Re-Al compound ReAl (space group P4/nmm, #129), (001) slab by DFT-PBE -> electron work function 2.70 eV
ordered Hg0.75Cd0.25 (space group P63/m, #176) by DFT (r2SCAN) -> calculated energy band gap 0.00 eV
CaPbB2O6 (space group R-3, #148) by HSE06+D3 -> calculated energy band gap 3.96 eV
YSCl (space group R-3m, #166) by DFT (r2SCAN) -> density 3.62 g/cm3, decomposition energy (negative if stable) 112 meV per atom, E_coh per atom 5.20 eV/atom
ordered Ga0.6Al0.4P (space group Cmc21, #36) by DFT (r2SCAN) -> enthalpy of formation -0.60 eV/atom
yttrium nickel iridium boride YNiIr2B2 (space group Cmmm, #65) by DFT (r2SCAN) -> cell volume per atom 12.6 A^3/atom
ThAs (space group Fm-3m) by r²SCAN+rVV10 -> enthalpy of formation -1.60 eV/atom
Li-La-Sn compound LiLaSn (space group F-43m, #216) by DFT-PBE -> total magnetic moment per atom 0.00 μB per atom